Compound	Space group	Case	Functional	Electron mobility μn in the solar cell [cm2/V·s]	Hole mobility μp in the solar cell [cm2/V·s]
MgGa2GeN4	Pmn21	light: 520, lifetime: 1, gap: HSE06, bands: semilocal	AMSET (on r2SCAN's bands)	977.7	54.0
LiPbCl3	Cmcm	light: lamp, lifetime: 1, gap: HSE06, bands: semilocal	AMSET (on r2SCAN's bands)	4.1	1.1
AlSe₃Y	Pm, monoclinic	light: 520, lifetime: 1, gap: G0W0, bands: semilocal	AMSET (on r2SCAN's bands)	16.2	5.9
beta-CdP₂	-	-	AMSET (on r2SCAN's bands)	91.9	50.0